{"formula": "slab model of the orthorhombic Pca21 ZrO2 (011) surface (free-standing, 8 cation layers)", "case": "polar c axis, 1 × (3 O → 2 N) per 38 Å² cell on each surface", "xc": "r²SCAN+rVV10", "remark": "not checked against measurements; it may have no barrier to the lower form; only metastable", "mean bond length of N bound to 4 cations (inside the film) [Å]": 2.15, "mean Bader charge of N bound to 4 cations (inside the film) [e]": -1.69}
{"formula": "slab model of the orthorhombic Pca21 Hf0.5Zr0.5O2 (111) surface (free-standing, 5 cation layers)", "case": "polar axis c, Hf and Zr in alternate planes, with 1 × (O replaced by N on the positive face and H⁺ added on the negative face) per 45 Å² cell", "xc": "r²SCAN+rVV10", "remark": "not checked against measurements", "mean bond length of N bound to 4 cations (at the polarization's positive face) [Å]": 2.14, "mean Bader charge of N bound to 4 cations (at the polarization's positive face) [e]": -1.68, "mean bond length of O bound to 2 cations (at the polarization's positive face) [Å]": 2.04, "mean Bader charge of O bound to 2 cations (at the polarization's positive face) [e]": -1.29, "mean bond length of O bound to 3 cations (at the polarization's positive face) [Å]": 2.18, "mean Bader charge of O bound to 3 cations (at the polarization's positive face) [e]": -1.34}